DFT results

1. amorphous HfO2 bearing 6.7 OH groups per square nanometer, C atom (bonded to 3 H and Al, and to Hf of the surface) of intact adsorbed AlMe3, surface coverage 0.84 nm⁻²: r2SCAN ΔSCF on r2SCAN+rVV10 geometries (remark: its lab check passed, but had no case like this; one small patch, and a learned potential made the glass; a bond of the surface opens) C 1s binding energy (referenced to the vacuum level of the adsorbate-free surface, calibrated to one measured line) 288.35 eV
2. (101) surface of α-cristobalite SiO2 with a single-silanol density of 4.9 nm⁻², C atom (in C12H16HfN; bonded to H, 2 C and Hf; one of 8 alike) of the adsorbed product of the step O-Hf(MeCp)2(OMe)* + NH3 → O-Hf(MeCp)2(NH2)* + MeOH (earlier: Hf(MeCp)2Me(OMe) binds at O-H and loses Me as CH4), surface coverage 0.61 nm⁻²: r2SCAN ΔSCF on r2SCAN+rVV10 geometries (remark: its lab check passed, but had no case like this; the product may have lower forms) C 1s binding energy (referenced to the vacuum level of the adsorbate-free surface, calibrated to one measured line) 290.13 eV
3. pristine Ru(0001), C atom (bonded to 2 H and 2 C) of intact adsorbed EtCOOH, surface coverage 0.99 nm⁻²: PBEsol ΔSCF on r2SCAN+rVV10 geometries (remark: its lab check passed, but had no case like this; the hole is probably overscreened in this small cell; a charge-transfer final state, so the main line may lie higher) BE(C 1s) relative to the Fermi edge with single-line experimental calibration 285.77 eV
4. pristine Mo(110), C atom (in C2H6N; bonded to 3 H and N; one of 2 alike) of reacted Ta(NMe2)5 (split into C8H24N4Ta (on Mo) and C2H6N (on Mo)), surface coverage 0.89 nm⁻²: RPBE ΔSCF on r2SCAN+rVV10 geometries (remark: its lab check passed, but had no case like this; other products may be lower) BE(C 1s) relative to the Fermi edge with single-line experimental calibration 285.37 eV
5. (0001)-oriented α-Al2O3 with its surface hydroxylated to 15.3 bridging OH per nm², C atom (in C4H10AlO; bonded to 3 H and C; one of 2 alike) of the adsorbed product of the step O-H* + AlMe2(OiPr) → O-AlMe(OiPr)* + CH4, surface coverage 0.73 nm⁻²: HSE06 ΔSCF on r2SCAN+rVV10 geometries (remark: its lab check passed, but had no case like this; the product may have lower forms) C 1s binding energy (referenced to the vacuum level of the adsorbate-free surface, calibrated to one measured line) 288.99 eV